First-principles data

r²SCAN predicts that SrPt2GeSi [P4/nmm, #129] has an avg. Bader vol. (Sr) of 17.2 Å^3, an avg. Bader vol. (Pt) of 24.2 Å^3, an avg. Bader vol. (Ge) of 16.6 Å^3 and an avg. Bader vol. (Si) of 12.9 Å^3.